DFT results

Task: estimate the LAK on r²SCAN geometries result for an In atom (bonded to 5 O; 3.62 Å from the defect) at an O vacancy with one H 2.7 Å away (charge -1; as H on metal; the missing O was bonded to 3 In; the metals nearest to the vacant site are Ga at 1.6 Å, In at 2.1 Å, In at 2.1 Å, In at 2.2 Å and In at 3.9 Å) in amorphous In-Ga-Zn oxide (In:Ga:Zn = 10:1:1) (remark: such values missed their lab check, which had only other elements; a learned potential made the glass; it may ionize in a larger cell; metals trap two of the electrons, and in HSE06 such forms are almost never as stable as charge +1).
Answer: quadrupole coupling C_Q of ¹¹⁵In 197 MHz

Q: What does LAK on r²SCAN geometries give for an In atom (bonded to 5 O and 1 H; to 6 O without the defect; 1.96 Å from the defect) at an O vacancy with one H 4.4 Å away (charge +1; as H on metal; the missing O was bonded to 2 Ga and 1 Zn; the metals nearest to the vacant site are Ga at 1.8 Å, Ga at 2.0 Å, Zn at 2.7 Å, Zn at 2.9 Å and Zn at 3.2 Å) in a-InGaZnO<sub>4</sub> (cooling rate 3 K/ps) (remark: such values missed their lab check, which had only other elements; a learned potential made the glass)?
A: The quadrupole coupling C_Q of ¹¹⁵In is -154 MHz.

Q: What does HSE06 on r²SCAN geometries give for an In atom (bonded to 6 O at 2.11 to 2.31 Å) (the lower in coupling of 2 such) in amorphous In-Zn oxide (In:Zn = 1:1) (defect-free, quenched sample 5) (remark: such values missed their lab check, which had only other elements; a learned potential made the glass; the sign means little, as η is near 1)?
A: The quadrupole coupling C_Q of ¹¹⁵In is -106 MHz.

Task: estimate the r2SCAN result for an In atom (bonded to 6 O at 2.06 to 2.51 Å) in In<sub>2</sub>O<sub>3</sub> in the amorphous phase (defect-free, quenched sample 6) (remark: such values missed their lab check, which had only other elements; a learned potential made the glass; the sign means little, as η is near 1).
Answer: quadrupole coupling C_Q of ¹¹⁵In -238 MHz and field-gradient asymmetry η 0.99

Task: estimate the HSE06 on r²SCAN geometries result for an In atom (bonded to 6 O at 2.12 to 2.59 Å) in amorphous In-Ga-Zn oxide (In:Ga:Zn = 2:1:3) (defect-free, quenched sample 5) (remark: such values missed their lab check, which had only other elements; a learned potential made the glass; the sign means little, as η is near 1).
Answer: quadrupole coupling C_Q of ¹¹⁵In -193 MHz

Task: estimate the HSE06 on r²SCAN geometries result for an In atom (bonded to 5 O at 2.06 to 2.29 Å) in In-Ga-O in the amorphous phase (In:Ga at. ratio 1:2) (defect-free, quenched sample 5) (remark: such values missed their lab check, which had only other elements; a learned potential made the glass).
Answer: quadrupole coupling C_Q of ¹¹⁵In -268 MHz

Q: What does r2SCAN give for an In atom (bonded to 6 O; 3.97 Å from the defect) at interstitial H (charge -1; as a hydroxyl; nearest metals Ga at 2.2 Å, Ga at 2.3 Å, Ga at 2.3 Å, Ga at 2.6 Å and Ga at 2.7 Å) in In-Ga-O in the amorphous phase (In:Ga at. ratio 1:5) (remark: such values missed their lab check, which had only other elements; a learned potential made the glass; metals trap two of the electrons, and in HSE06 such forms are almost never as stable as charge +1; includes a lasting rearrangement of the glass)?
A: The quadrupole coupling C_Q of ¹¹⁵In is 173 MHz and the field-gradient asymmetry η is 0.75.

Task: estimate the r2SCAN result for an In atom (bonded to 5 O and 1 H; to 5 O without the defect; 1.82 Å from the defect) at an O vacancy holding one H (charge -1; as H on metal; the missing O was bonded to 3 In; nearest metals In at 1.8 Å, In at 2.1 Å, In at 2.4 Å, In at 3.4 Å and In at 3.6 Å) in In-Zn-O in the amorphous phase (In:Zn at. ratio 5:1) (remark: such values missed their lab check, which had only other elements; a learned potential made the glass; it may ionize in a larger cell; metals trap two of the electrons, and in HSE06 such forms are almost never as stable as charge +1).
Answer: quadrupole coupling C_Q of ¹¹⁵In -125 MHz and field-gradient asymmetry η 0.84

Q: What does LAK on r²SCAN geometries give for an In atom (bonded to 6 O; 3.66 Å from the defect) at interstitial H (charge +1; as a hydroxyl; nearest metals In at 2.4 Å, In at 2.4 Å, In at 2.7 Å, Ga at 2.7 Å and Ga at 2.9 Å) in In-Ga-O in the amorphous phase (In:Ga at. ratio 2:1) (remark: such values missed their lab check, which had only other elements; a learned potential made the glass)?
A: The quadrupole coupling C_Q of ¹¹⁵In is 152 MHz.

Q: What does r2SCAN give for an In atom (bonded to 6 O; 3.50 Å from the defect) at an O vacancy holding two H (charge +2; as one H on metal and a hydroxyl; the missing O was bonded to 2 In and 2 Ga; nearest metals Ga at 1.8 Å, In at 2.4 Å, Ga at 2.4 Å, In at 2.4 Å and Ga at 3.4 Å) in In-Ga-O in the amorphous phase (In:Ga at. ratio 3:1) (remark: such values missed their lab check, which had only other elements; a learned potential made the glass)?
A: The quadrupole coupling C_Q of ¹¹⁵In is 101 MHz and the field-gradient asymmetry η is 0.60.

Task: estimate the HSE06 on r²SCAN geometries result for an In atom (bonded to 5 O; to 6 O without the defect; 2.43 Å from the defect) at an O vacancy with one H 2.5 Å away (charge -1; as H on metal; the missing O was bonded to 4 In; the metals nearest to the vacant site are In at 1.6 Å, In at 1.9 Å, In at 2.4 Å, In at 2.6 Å and Zn at 3.6 Å) in In-Zn-O in the amorphous phase (In:Zn at. ratio 2:1) (remark: such values missed their lab check, which had only other elements; a learned potential made the glass; it may ionize in a larger cell; metals trap two of the electrons, and in HSE06 such forms are almost never as stable as charge +1).
Answer: quadrupole coupling C_Q of ¹¹⁵In -62 MHz

Q: What does HSE06 on r²SCAN geometries give for an In atom (bonded to 5 O; 3.46 Å from the defect) at interstitial H (charge -1; as H on metal; nearest metals In at 1.8 Å, In at 1.9 Å, In at 3.1 Å, In at 3.3 Å and Ga at 3.4 Å) in amorphous In-Ga-Zn oxide (In:Ga:Zn = 3:1:1) (remark: such values missed their lab check, which had only other elements; a learned potential made the glass; usually not the lowest form at this charge)?
A: The quadrupole coupling C_Q of ¹¹⁵In is 120 MHz.